ωB97X-D3(BJ) run on reactant complex (RC) of the protolysis Zr(OH)2F2(g) + H2O(g) → Zr(OH)3F(g) + HF(g), spin singlet finished: interatomic distance R(Zr-F) for the bond cleaved during the reaction = 1.94 Å, Mayer bond order (MBO) of the Zr–F bond cleaved during the reaction = 0.82, interatomic distance R(H-O) for the bond cleaved during the reaction = 0.97 Å, Mayer bond order (MBO) of the H–O bond cleaved during the reaction = 0.96, Zr–O distance (bond formed in the reaction) = 2.40 Å, Mayer bond index of the Zr-O bond that the reaction creates = 0.28
ωB97X-D3(BJ) run on ZrF4 + (CH3)2NNH2 → Zr(CH3N(CH3)NH)F3 + HF (protonolysis, gas phase) finished: reacting Zr-F bond length in reactant 1 = 1.90 Å, MBO of the reacting Zr–F bond in reactant 1 = 0.92, Hirshfeld partial charge on the Zr atom of the first reactant = 1.06 e, H–N bond length (reacting bond, second reactant) = 1.01 Å, Mayer bond order of the second reactant's reacting hydrogen–nitrogen bond = 0.99